First-principles data

- low quartz (silicon dioxide), Pb on the Si site (PbSi), charge +1, spin 1/2, about C1 symmetry, nucleus: Pb with 4 O at 1.97 to 2.21 Å, part of the defect, 2.21 Å from the atom with the most spin: HSE06 hybrid DFT (remark: HSE06, which gave the structure, may spread the hole too far; the isotropic part lacks core polarization) isotropic ²⁰⁷Pb hyperfine coupling a -48.2 MHz, axial ²⁰⁷Pb hyperfine coupling b (A∥ = a + 2b) -14.5 MHz